Computed values

When PdRhIn2 (P4/mmm) is calculated with DFT-HSE06 (remark: doubtful: it includes the strain energy of another functional's geometry), the E_form is -0.7 eV/atom.